Formula & Symmetry & Case & Theory & Remark & Result \\
\hline
4H-SiC & P63mc & Mo on Si's site, 4H polytype, quasi-cubic (k) Si site, neutral, 2 unpaired electrons, averaged over directions & PBEsol (partly with r²SCAN force constants) + T-matrix and Boltzmann transport & the same calculation in r2SCAN missed its lab check; leaves out scattering by the defect's spin or reorientation; rough, as it's largely extrapolated to long waves; from a small supercell, whose images affect the defect strongly & lattice thermal conductivity at 300 K (1e21 defects/cm³) 55.8 W/(m K) \\
sapphire (Al2O3) & - & As on the Al site, charge state +2, free-carrier scattering neglected, defect concentration 1 × 10²⁰ cm⁻³, directionally averaged & r²SCAN + T-matrix and Boltzmann transport & this method missed its lab check on dopants that give free carriers; the defect's scattering is probably a little low & lattice thermal conductivity at 300 K (with only the defect's force-constant change) 36.5 W/(m K) \\
rhombohedral ZnInGaO4 & R3m & H on the O site, ordered model, O site with 1 Ga and 3 Zn neighbors, q = +1, without phonon-carrier scattering, isotropic average & PBEsol (partly with r²SCAN force constants) + T-matrix and Boltzmann transport & the same calculation in r2SCAN missed its lab check on dopants that give free carriers; the defect's scattering is probably a little low; the real, disordered material conducts heat much less well & lattice thermal conductivity at 300 K (1e17 defects/cm³) 23.2 W/(m K); lattice thermal conductivity at 300 K (1e18 defects/cm³) 23.2 W/(m K); lattice thermal conductivity at 300 K (1e19 defects/cm³) 22.6 W/(m K); lattice thermal conductivity at 300 K (1e20 defects/cm³) 19.4 W/(m K); lattice thermal conductivity at 300 K (1e21 defects/cm³) 12.9 W/(m K) \\
diamond (C) & - & Ir substitutional, net charge +1 per defect, number density 1 x 10^20/cm^3, scattering by free charge carriers excluded & PBEsol (partly with r²SCAN force constants) + T-matrix and Boltzmann transport & the same calculation in r2SCAN missed its lab check on dopants that give free carriers; from a small supercell, whose images affect the defect strongly & lattice thermal conductivity at 300 K (with only the defect's mass change) 492 W/(m K); lattice thermal conductivity at 300 K (with only the defect's force-constant change) 1030 W/(m K) \\
wurtzite AlN & P63mc & Sn on Al's site, charge -1, no free-carrier scattering, averaged over directions & PBEsol (partly with r²SCAN force constants) + T-matrix and Boltzmann transport & the same calculation in r2SCAN missed its lab check on dopants that give free carriers; the defect's scattering is probably a little low; rough, as it's largely extrapolated to long waves & lattice thermal conductivity at 300 K (1e21 defects/cm³) 21.8 W/(m K) \\
monoclinic ZrO2 & P21/c & oxygen vacancies, three-coordinate oxygen site, charge state +2, defect density 1 × 10^20 cm^-3, without electron-phonon scattering, unit cell with a < b < c & PBEsol (partly with r²SCAN force constants) + T-matrix and Boltzmann transport & the same calculation in r2SCAN missed its lab check on dopants that give free carriers; the defect's scattering is probably a little low; the host's anharmonic force constants fit less well than usual; a lower structure may have been missed; this charge state may not be the stable one & lattice thermal conductivity at 300 K (along a) 8.88 W/(m K); lattice thermal conductivity at 300 K (along b) 10.4 W/(m K); lattice thermal conductivity at 300 K (perpendicular to a and b) 7.92 W/(m K) \\
corundum-type Ga2O3 & - & oxygen vacancies, net charge +2 per defect, number density 1 x 10^20/cm^3, scattering by free charge carriers excluded & PBEsol (partly with r²SCAN force constants) + T-matrix and Boltzmann transport & the same calculation in r2SCAN missed its lab check on dopants that give free carriers; the defect's scattering is probably a little low; the change in the bonds probably reaches beyond the atoms calculated; a lower structure may have been missed; this charge state may not be the stable one & lattice thermal conductivity at 300 K (perpendicular to c) 12.9 W/(m K); lattice thermal conductivity at 300 K (along c) 13.3 W/(m K) \\
monoclinic HfO2 & P21/c & Mo on the Hf site, q = +2, without scattering by free carriers, defect density 1e20 cm^-3, a < b < c setting & PBEsol (partly with r²SCAN force constants) + T-matrix and Boltzmann transport & the same calculation in r2SCAN missed its lab check on dopants that give free carriers; the defect's scattering is probably a little low; the host's anharmonic force constants fit less well than usual & lattice thermal conductivity at 300 K (along a) 11.7 W/(m K); lattice thermal conductivity at 300 K (along b) 13.4 W/(m K); lattice thermal conductivity at 300 K (perpendicular to a and b) 10.2 W/(m K) \\
rutile SnO2 & P42/mnm & Fe interstitial, 1 × 10^20 defects per cm^3, each with charge +3 and 5 unpaired electrons, no scattering by free carriers, mean over crystal directions & HSE06 (partly with r²SCAN force constants) + T-matrix and Boltzmann transport & the same calculation in r2SCAN missed its lab check on dopants that give free carriers; the defect's scattering is probably a little low; leaves out scattering by the defect's spin or reorientation & lattice thermal conductivity at 300 K (free paths limited by boundaries to 20 nm) 8.60 W/(m K); lattice thermal conductivity at 300 K (free paths limited by boundaries to 100 nm) 13.5 W/(m K); lattice thermal conductivity at 300 K (free paths limited by boundaries to 1000 nm) 19.9 W/(m K) \\
GaAs & - & Sb on the As site, uncharged & r²SCAN + T-matrix and Boltzmann transport & this method missed its lab check & lattice thermal conductivity at 300 K (1e17 defects/cm³) 42.6 W/(m K); lattice thermal conductivity at 300 K (1e18 defects/cm³) 42.5 W/(m K); lattice thermal conductivity at 300 K (1e19 defects/cm³) 41.4 W/(m K); lattice thermal conductivity at 300 K (1e20 defects/cm³) 34.8 W/(m K); lattice thermal conductivity at 300 K (1e21 defects/cm³) 19.7 W/(m K) \\